{"formula": "BaAgZnAs2", "sg": "I-4m2", "xc": "r²SCAN", "formation energy per atom [eV per atom]": -0.63}